Computed values

Dy₄Ir₇Ge₆ (Im3̄m, #229)
functional: r2SCAN
unscreened plasma frequency: 2.52 eV
square root of the mean-square Fermi velocity: 3.73 ×10⁵ m/s
ρλ: 31.4 ×10⁻¹⁶ Ω m²

La8CuAg2 (C2/m)
functional: r2SCAN
product of resistivity and electron mean free path along the least favourable axis: 29.3 ×10⁻¹⁶ Ω m²

Ti2RhIrAs2 (Pm)
functional: r2SCAN
average QTAIM charge of Ti: 1.52 e
average QTAIM charge of Rh: -0.97 e
average QTAIM charge of Ir: -1.24 e
average QTAIM charge of As: -0.42 e

Ca₂ZnO₂Br₂ (I4/mmm, #139)
functional: r2SCAN+rVV10
energy separation between the two highest valence bands: 2.00 eV

Ba₃Ag (P4/mmm, #123)
functional: r2SCAN
Ba 5p PDOS per atom integrated over occupied states: 6.0
mean energy of the filled barium 5p states measured from the Fermi level: -14.62 eV
Ag 4d PDOS per atom integrated over occupied states: 9.9
mean energy of the filled silver 4d states measured from the Fermi level: -4.79 eV

AgNi₂S₃ (P3̄m1, #164)
functional: r2SCAN
L* (CIELAB colour): 75
CIELAB red-green coordinate a*: 4
CIELAB b* (+ yellow, − blue): -1
CIELAB chroma C*: 4

LaSnSi (Cmcm)
functional: r2SCAN
silicon electric field gradient (V_zz): -2.23 ×10²¹ V/m²
asymmetry parameter η of the Si EFG tensor: 0.35

C₂₀H₂₀CuN₁₀O₈ (P1̄, #2)
functional: r2SCAN+rVV10
magnetization: 0.021 T

PtI3Br (Cc)
functional: r2SCAN+rVV10
distance between the nearest platinum and bromine atoms: 2.50 Å
distance between the nearest platinum and iodine atoms: 2.67 Å

CaPt2Si (P6222)
functional: r2SCAN
interband imaginary permittivity ε″ at 0.5 eV: 36
interband imaginary permittivity ε″ at 0.75 eV: 31
interband imaginary permittivity ε″ at 1 eV: 28
interband imaginary permittivity ε″ at 1.25 eV: 26
interband imaginary permittivity ε″ at 1.5 eV: 19
interband imaginary permittivity ε″ at 2 eV: 11

C4H20FO4P (I41/a)
functional: r2SCAN+rVV10
average QTAIM charge of C: -0.79 e
average QTAIM charge of H: 0.31 e
average QTAIM charge of P: 2.88 e
average QTAIM charge of O: -1.29 e
average QTAIM charge of F: -0.82 e

Sr₂MnCu₃Ge₄ (P4̄m2, #115)
functional: r2SCAN
average QTAIM charge of Sr: 1.38 e
average QTAIM charge of Mn: 0.52 e
average QTAIM charge of Cu: -0.26 e
average QTAIM charge of Ge: -0.62 e

Sr₅Sn₂Bi₂ (Cmce, #64)
functional: r2SCAN+rVV10
Sn–Sn nearest-neighbor distance: 2.82 Å
distance between the nearest strontium and bismuth atoms: 3.38 Å

ScTa₄Mn₅ (P4/mmm, #123)
functional: r2SCAN
product of resistivity and electron mean free path along the least favourable axis: 57.1 ×10⁻¹⁶ Ω m²
degree of transport spin polarisation: 13 %

BaSrCuGe₃ (Fmmm, #69)
functional: r2SCAN
ratio of absorption cross-section to particle volume for a small sphere suspended in water at wavelengths of 400 to 700 nm: 13 μm²/μm³
ratio of absorption cross-section to particle volume for a small sphere suspended in water at wavelengths of 700 to 1350 nm: 4.9 μm²/μm³

Mn₂Fe₂Co₂GaAl (P4̄m2, #115)
functional: r2SCAN
bare intraband plasma frequency ħω_p: 3.23 eV
energy of the lowest plasmon mode: 16.48 eV
absorptance averaged over the solar spectrum in the opaque limit: 46 %
luminous transmittance of a 10 nm thick film: 19 %
energy width ΔE of the hyperbolic window: 0.00 eV
mean imaginary dielectric constant ε₂ due to interband transitions at wavelengths of 800 to 2500 nm: 21

SrNi₂Sn₂O₇ (I4/mmm, #139)
functional: r2SCAN+U
shear modulus μ: 87.3 GPa
elastic modulus (E): 223 GPa
Poisson's ratio: 0.28
volumetric mass density: 6.44 g/cm³
incompressibility K: 167 GPa
universal anisotropic index: 0.15

Sc₄N₂S₃ (C2/m, #12)
functional: r2SCAN
electron band mass: 1.20 m₀

Zr2TiS6 (C2/m)
functional: r2SCAN+rVV10
44 component of the elastic stiffness tensor in Voigt notation: 45.1 GPa
55 component of the elastic stiffness tensor in Voigt notation: 30.4 GPa
66 component of the elastic stiffness tensor in Voigt notation: 23.4 GPa
15 component of the elastic stiffness tensor in Voigt notation: 6.6 GPa
25 component of the elastic stiffness tensor in Voigt notation: 10.2 GPa
35 component of the elastic stiffness tensor in Voigt notation: 37.1 GPa

Sc₅Al₂Bi (I4/mcm, #140)
functional: r2SCAN
L* (CIELAB colour): 73
CIELAB red-green coordinate a*: 5
CIELAB b* (+ yellow, − blue): 5
CIELAB chroma C*: 7

BaAg₂CrS₄ (I222, #23)
functional: r2SCAN
effective electron mass in the b direction: 1.6 m₀
m_e*[100]: 3.0 m₀
electron effective mass m_e* along the c direction: 4.6 m₀

Li2Mg3MnO6 (C2/m)
functional: r2SCAN+U
effective hole mass 3° away from the [101] direction: 1.1 m₀
effective hole mass 2° away from the [101̄] direction: 5.9 m₀

YPt₃Zn₂ (P6/mmm, #191)
functional: r2SCAN
intensity reflection coefficient at 450 nm: 65 %
intensity reflection coefficient at 550 nm: 57 %
intensity reflection coefficient at 633 nm: 55 %
intensity reflection coefficient at 650 nm: 56 %

KPuVO₅ (C2/c, #15)
functional: r2SCAN+U
local magnetic moment on Pu: 3.46 Bohr magnetons